DFT results

r2SCAN+U gives the cobalt iron oxide CoFe5O8 (C2/m) a ΔH_f of -1.6 eV per atom.